Computed values

formula  space group  system  method  result
Nb3W6Ta2Mo intermetallic  Immm, No. 71  at 1.5 gigapascals  r²SCAN  length of lattice vector a 4.535 Å; lattice parameter b 9.075 Å; c 9.612 Å; D_calc 15.44 g cm⁻³; average distance from each atom to its closest neighbor 2.764 Å; shortest bond length from Nb to its first coordination sphere 2.756 Å
PbGe2SSe2  Imm2, No. 44  at 2 gigapascals  LDA  volume 21.9 A^3/atom